{"compound": "C16H6S6", "space_group": "C2/c", "method": "r²SCAN+rVV10", "electron occupation of the 2p subshell per carbon atom": 3.0, "electron occupation of the 1s subshell per hydrogen atom": 0.6, "VBM-referenced center of mass of the occupied H 1s partial DOS [eV]": -7.61, "electron occupation of the 3p subshell per sulfur atom": 3.9, "VBM-referenced center of mass of the occupied S 3p partial DOS [eV]": -4.81}
{"compound": "Cs2Ag2Ni(SCN)6·2H2O", "space_group": "P2_1/c", "method": "r²SCAN+rVV10", "magnitude of e²qQ/h at the O site [MHz]": 7.92, "O NQR frequency ν_NQR (highest line) [MHz]": 2.17}
{"compound": "Au3Zn4Ga", "space_group": "P4/mmm", "method": "r2SCAN meta-GGA", "E_f [eV/atom]": -0.1}
{"compound": "Ag2SiTe3", "space_group": "Imm2", "method": "r²SCAN+rVV10", "interband contribution to ε_2 at 3 eV": 7.6, "interband contribution to ε_2 at 5 eV": 9.5}
{"compound": "AuNb2Se4", "space_group": "P3m1", "method": "r²SCAN+rVV10", "real part of the dielectric function at 633 nm": 14, "Im(ε) at 633 nm": 6.2}
{"compound": "Na2B2Se7", "space_group": "C2/c", "method": "r2SCAN meta-GGA", "ΔE(VB1–VB2) [eV]": 0.09}
{"compound": "K2Cu2TiS4", "space_group": "P4_2/mcm", "method": "r²SCAN shifted to the HSE06 gap", "ordinary refractive index at 589 nm": 2.54, "refractive index n in the crystallographic c direction at λ = 589 nm": 2.29}
{"compound": "Ni3RhCu", "space_group": "P2_1/m", "method": "r2SCAN meta-GGA", "Bader partial charge averaged over Ni sites [e]": 0.06, "Bader partial charge averaged over Rh sites [e]": -0.25, "Bader partial charge averaged over Cu sites [e]": 0.06}